Simulation summary

When gaseous Hf(NEtMe)2 (name: bis(ethylmethylamido)hafnium) is calculated with ωB97M-V//ωB97X-D3(BJ) (remark: not checked against measurements), the vertical ionization potential is 6.10 eV and the first adiabatic ionization energy (cation relaxes to a rearranged structure) is 5.32 eV.
We ran B2GP-PLYP-D3(BJ)//ωB97X-D3(BJ) on gaseous IrOI2 (name: diiodooxoiridium) (remark: not checked against measurements) and found that its vertical ionization potential is 8.66 eV and its adiabatic electron affinity Eea is 2.70 eV.
We ran ωB97M-V//ωB97X-D3(BJ) on gaseous AsCl (name: arsenic monochloride) (remark: not checked against measurements) and found that its vertical ionization potential is 9.00 eV, its AIE is 8.87 eV, its EA_v is 1.16 eV, its adiabatic electron affinity Eea is 1.31 eV and its negative-ion vertical detachment energy is 1.42 eV.
When gaseous GaH3(thf) (name: trihydrido(tetrahydrofuran)gallium) is calculated with r2SCAN-D4//ωB97X-D3(BJ) (remark: not checked against measurements), the vertical ionization potential is 9.49 eV and the AIE is 8.45 eV.
We ran B2GP-PLYP-D3(BJ)//ωB97X-D3(BJ) on gaseous GaMe2(NC4H8) (name: dimethyl(pyrrolidino)gallium) and found that its vertical ionization potential is 7.82 eV.
We ran PBE0-D3(BJ)//ωB97X-D3(BJ) on gaseous Ir(NH2) (name: amidoiridium) (remark: not checked against measurements; not a one-electron transition, so may not be a spectrum's first strong band) and found that its vertical ionization potential is 7.95 eV.
When gaseous SiMeBr (name: bromo(methyl)silicon) is calculated with r2SCAN-D4//ωB97X-D3(BJ) (remark: not checked against measurements), the vertical ionization potential is 8.61 eV, the AIE is 8.19 eV, the EA_v is 0.97 eV, the adiabatic electron affinity Eea is 1.16 eV and the negative-ion vertical detachment energy is 1.30 eV.
When gaseous GaH2(NHtBu) (name: (tert-butylamido)dihydridogallium) is calculated with ωB97M-V//ωB97X-D3(BJ), the vertical ionization potential is 8.64 eV.